Simulation summary

Calculations on the initial uptake of (benzene)(1,3-cyclohexadiene)ruthenium after the inhibitor acetylacetone (enol) (100 Pa; a layer with a one-molecule gap in each cell wherever it stays) on bare Ru(0001) versus amorphous SiO2 with 4.1 OH per nm² (precursor at 10 Pa) with transition-state theory on r2SCAN+rVV10 (no better than guessing on published processes) (remark: this method missed its lab check on sticking probabilities; first steps on ideal surfaces, not a film's selectivity; one patch of a glass that a learned potential made; the limits are for a further step that takes 1 s or no time; the slab has a lower form; this approach missed its lab check on selectivity; uptake on Ru(0001) is rough; uptake on SiO2 may be too low) yield a log10 uptake-rate ratio, Ru(0001) over SiO2, at 150 °C (lower bound) of -0.7, a log10 uptake-rate ratio, Ru(0001) over SiO2, at 250 °C (lower bound) of -2.1, a log10 uptake-rate ratio, Ru(0001) over SiO2, at 350 °C (lower bound) of -1.7, an upper bound of log_10(r_Ru(0001)/r_SiO2), r = uptake rate, at 150 °C of 4.2, an upper bound of log_10(r_Ru(0001)/r_SiO2), r = uptake rate, at 250 °C of 7.1 and an upper bound of log_10(r_Ru(0001)/r_SiO2), r = uptake rate, at 350 °C of 9.0. With r²SCAN, we obtain for CaNiGe2 [Cmcm] (after r2SCAN structural relaxation, unit cell with c < a < b) a specific Sharvin conductance, (001) plane of 0.655 ×10¹⁵ S/m², a specific Sharvin conductance, (100) plane of 0.544 ×10¹⁵ S/m², a specific Sharvin conductance, (010) plane of 0.426 ×10¹⁵ S/m², a specific Sharvin conductance, (110) plane of 0.545 ×10¹⁵ S/m², a specific Sharvin conductance, (101) plane of 0.602 ×10¹⁵ S/m² and a specific Sharvin conductance, (011) plane of 0.645 ×10¹⁵ S/m². With r2SCAN-D4/SMD//B3LYP-D4 with 12 explicit outer waters, we obtain for the aqueous equilibrium [AsO2(OH)2]⁻ + C6H6O2 ⇌ [As(C6H4O2)(OH)4]⁻ (ligand, in any protonation state: catecholate) (remark: not checked against measurements, and ωB97M-V/SMD's mean absolute error on binding constants is 1.8 log units) a logarithmic equilibrium constant log K at 25 °C of -3.1. With one-shot HSE06 on r2SCAN+rVV10 orbitals and geometries, we obtain for a free-standing (001) slab of tetragonal (P42/nmc) ZrO2 with 2 cation layers (planes indexed in a 3.6 Å × 3.6 Å × 5.2 Å cell, no surface passivation, after in-plane cell relaxation, using pre-relaxation areas) (remark: not checked against measurements; the k-mesh can miss a band edge) a two-surface average ionization energy (IE) of 9.37 eV, a mean electron affinity of the two faces of 3.03 eV and a computed VBM–CBM gap (counting any surface states) of 6.34 eV. With HSE, we obtain for tetragonal ZrO2 in P42/nmc with Al at 6.25% of the cation sites, compensating O vacancies at 1.56% and non-compensating O vacancies at 3.12% of the O sites (stress-free, Zr30Al2O61 SQS supercell, one configuration) (remark: the same calculation in r2SCAN+rVV10 missed its lab check) a one third of the trace of the static dielectric tensor at fixed strain of 40.7, an ε_min^S (static, smallest principal value) of 20.2, an intermediate principal static dielectric constant at constant strain of 45.9 and a maximum principal value of the clamped static dielectric tensor (constant strain) of 56.0. Calculations on the reaction N-H* + Hf(NMe2)4 → N-Hf(NMe2)3* + HNMe2 (Hf(NMe2)4 = tetrakis(dimethylamido)hafnium) at a full inhibitor layer of 2,2,6,6-tetramethyl-3,5-heptanedione (enol) (bound by Hthd + NH2* → C11H19O2* + NH3; 1.7 per nm²), less one molecule per cell, on a-Si3N4 with an areal density of 4.3 per nm² for NH2 and 4.3 per nm² for NH (supercell area 1.16 nm², p_gas = 10 Pa) with transition-state theory on rev-vdW-DF2//r2SCAN+rVV10 (remark: not checked against measurements; its edge-sharing tetrahedra may be unusually reactive; one patch of a glass that a learned potential made; the reference layer relaxed to a lower form; the slab has a lower form; with estimated vibrations) yield a log10 of the net rate per site in s⁻¹ at 150 °C, ignoring competing reactions of -11.6, a log10 of the net rate per site in s⁻¹ at 250 °C, ignoring competing reactions of -10.9 and a log10 of the net rate per site in s⁻¹ at 350 °C, ignoring competing reactions of -10.4. Calculations on CH3CHCHC_ads on molybdenum (110) with rev-vdW-DF2 (remark: this method missed its lab check) yield a formation energy relative to CH4(g) and H2(g) of 2.42 eV. With r2SCAN+rVV10, we obtain for Al(tBu)3 adsorbed on hydroxylated α-Al2O3(0001), with 15.3 bridging OH per nm² (0.73 intact molecules per nm²) (remark: not checked against measurements; a bond of the surface opens) an adsorption energy E_ads (negative = exothermic) of -0.94 eV.